At the GGA-PBEsol level, tetragonal Y5Ru4Ni [P4/mmm] shows a DOS within ~0.2 eV of E_F of 0.567 states/eV per atom, an isotropic shear modulus μ (Hill approximation) of 49.36 GPa, an isotropic Young's modulus in the Voigt–Reuss–Hill (VRH) scheme of 129.9 GPa, an elastic modulus C11 of 211.9 GPa, an elastic modulus C12 of 70.02 GPa and an elastic modulus C13 of 74.39 GPa.
At the optB88-vdW level, a (11-20)-oriented hexagonal Sc2SnN surface [P63/mmc] (8.2 Å thick) shows a WF of 3.48 eV.